Computed values

When boron nitride in #42 (-1.2% uniaxial strain along [100]) is calculated with rev-vdW-DF2, the lattice parameter along the a axis is 2.482 Å, the b-axis length is 6.569 Å, the lattice parameter c is 4.356 Å, the calculated density is 2.321 g/cm³, the average distance from each atom to its closest neighbor is 1.440 Å and the shortest N–neighbor distance in the first coordination shell is 1.440 Å. In the lab, unstrained BN (cubic (β), F-43m) shows a density of 3480 kg/m³.
When BaAl2SnO6 in #155 (at 7.5 GPa) is calculated with GGA-PBEsol, the lattice parameter along the a axis is 5.287 Å, the lattice parameter c is 13.14 Å, the calculated density is 6.361 g/cm³, the average distance from each atom to its closest neighbor is 1.978 Å, the shortest O–neighbor distance in the first coordination shell is 1.838 Å and the maximum distance from O to its first-shell neighbors is 2.054 Å.
We ran GGA-PBE on Ba4HfZrTi2O12 in #38 (+2% biaxial strain in the (100) plane) and found that its lattice parameter along the a axis is 8.066 Å, its b-axis length is 8.430 Å, its lattice parameter c is 8.584 Å, its calculated density is 6.298 g/cm³, its average distance from each atom to its closest neighbor is 2.154 Å and its shortest Zr–neighbor distance in the first coordination shell is 2.093 Å.
We ran GGA-PBEsol on CoFe in #11 and found that its lattice parameter along the a axis is 2.432 Å, its b-axis length is 3.947 Å, its lattice parameter c is 4.629 Å, its calculated density is 8.724 g/cm³, its average distance from each atom to its closest neighbor is 2.395 Å and its cell angle beta (conventional cell) is 100.5 °. As measured, CoFe (phase not stated) has a density of 8.3 g/cm³ (Permendur, nominal 50% Co).
When Cd2Sn2AsP3 in #1 is calculated with r²SCAN, the lattice parameter along the a axis is 5.971 Å, the b-axis length is 6.001 Å, the lattice parameter c is 7.209 Å, the calculated density is 4.994 g/cm³ and the average distance from each atom to its closest neighbor is 2.548 Å.
When Zr3GeO8 in #121 (+0.8% biaxial strain in the (001) plane) is calculated with GGA-PBE, the lattice parameter along the a axis is 5.082 Å, the lattice parameter c is 10.52 Å, the calculated density is 5.800 g/cm³, the average distance from each atom to its closest neighbor is 1.967 Å, the shortest Zr–neighbor distance in the first coordination shell is 2.066 Å and the maximum distance from Zr to its first-shell neighbors is 2.255 Å. In experiments on unstrained Zr3GeO8 (I-42m), a = 5.005, c = 10.55 Å (neutron diffraction).
We ran PBE+U on MgFeGeO4 in #62 and found that its lattice parameter along the a axis is 10.61 Å, its b-axis length is 6.194 Å and its lattice parameter c is 4.976 Å.
When Eu2Ni12SiP6 in #174 is calculated with PBE+U, the lattice parameter along the a axis is 9.143 Å and the lattice parameter c is 3.708 Å.
When Sr2ZrSnO6 in #38 is calculated with GGA-PBE, the lattice parameter along the a axis is 8.243 Å, the b-axis length is 5.876 Å, the lattice parameter c is 5.879 Å, the calculated density is 5.612 g/cm³, the average distance from each atom to its closest neighbor is 2.219 Å and the smallest separation between any tin atom and another atom is 2.040 Å.
When FeCoB2 in #11 (+1.6% biaxial strain in the (001) plane) is calculated with GGA-PBE, the lattice parameter along the a axis is 4.023 Å, the b-axis length is 3.057 Å, the lattice parameter c is 5.181 Å, the calculated density is 7.110 g/cm³, the average distance from each atom to its closest neighbor is 1.968 Å and the shortest B–neighbor distance in the first coordination shell is 1.831 Å.
When NbTi3O8 in #21 (-0.5% biaxial strain in the (001) plane) is calculated with GGA-PBE, the lattice parameter along the a axis is 5.438 Å, the b-axis length is 9.676 Å, the lattice parameter c is 5.497 Å, the calculated density is 4.185 g/cm³, the average distance from each atom to its closest neighbor is 1.967 Å and the shortest O–neighbor distance in the first coordination shell is 1.946 Å.
When fluorite zirconium dioxide is calculated with LDA, the lattice parameter along the a axis is 5.034 Å, the calculated density is 6.417 g/cm³, the average distance from each atom to its closest neighbor is 2.180 Å and the smallest separation between any zirconium atom and another atom is 2.180 Å. Experiment gives it a = 5.07 Å (fluorite) and a density of 5.89 g/cm³ (cubic, single crystal).
When LiSrGaP2 in I-4m2 is calculated with GGA-PBEsol, the lattice parameter along the a axis is 3.891 Å, the lattice parameter c is 12.70 Å, the calculated density is 3.907 g/cm³, the average distance from each atom to its closest neighbor is 2.602 Å, the shortest Sr–neighbor distance in the first coordination shell is 3.232 Å and the maximum distance from Sr to its first-shell neighbors is 3.232 Å.
We ran GGA-PBEsol on CoAg2Cu in #25 (at 6 GPa) and found that its lattice parameter along the a axis is 2.631 Å, its b-axis length is 4.383 Å, its lattice parameter c is 4.659 Å, its calculated density is 10.46 g/cm³, its average distance from each atom to its closest neighbor is 2.598 Å and its shortest Co–neighbor distance in the first coordination shell is 2.603 Å.
We ran GGA-PBEsol on MnFePtNi in #47 (-1% biaxial strain in the (100) plane) (remark: not the ground state) and found that its lattice parameter along the a axis is 3.666 Å, its b-axis length is 3.592 Å, its lattice parameter c is 3.636 Å, its calculated density is 12.64 g/cm³, its average distance from each atom to its closest neighbor is 2.556 Å and its shortest Fe–neighbor distance in the first coordination shell is 2.556 Å.
We ran GGA-PBE on RuFe2Ni in #123 (at 5 GPa) and found that its lattice parameter along the a axis is 3.001 Å, its lattice parameter c is 5.261 Å, its calculated density is 9.515 g/cm³, its average distance from each atom to its closest neighbor is 2.475 Å, its shortest Ni–neighbor distance in the first coordination shell is 2.453 Å and its maximum distance from Ni to its first-shell neighbors is 3.001 Å.